Computed values

Calculations on the gas-phase dissociative ionization e⁻ + TiCpBr2 → TiCpBr + Br⁺ + 2 e⁻ with CCSD(T)//ωB97X-D3(BJ) (remark: not checked against measurements; some of this molecule's thresholds have a large triples correction) yield a reaction threshold energy from thermochemistry at 0 K of 15.54 eV.
With HISS, we obtain for a vacancy–Be defect pair (V_Ga–Be_Ga) in zinc-blende GaAs (F-43m, No. 216) (spin-polarized, total moment 2 μB at charge state -2 and 1 μB at charge state -3) (remark: the pair isn't bound at some charges; such values missed their lab check) an emission FWHM at 0 K for electron capture in charge state -2 of 0.17 eV and an emission FWHM at 0 K for hole capture in charge state -3 of 0.09 eV.
Calculations on SiH₃SiHSiH₃/CoSi(100) (Co/Si termination, acac precoverage 2.6 × 10¹⁴ cm⁻²) (1.56 nm² cell, acac: acetylacetonate) with rev-vdW-DF2 (remark: this method missed its lab check on clean surfaces; the clean surface's cell may differ in width) yield an adsorption energy difference from the bare surface (positive if weaker) of 2.21 eV.
Calculations on one calcium atom on an unsupported 1T-phase HfSe₂ monolayer with one selenium vacancy on the upper side with HSE06+rVV10 on r2SCAN+rVV10 geometries (remark: the same calculation in r2SCAN+rVV10 missed its lab check; may not be converged) yield a saddle-point energy for permeation relative to the free atom of 0.22 eV and an energy change from an adatom on the pristine sheet to the transition state for crossing the sheet of 3.31 eV.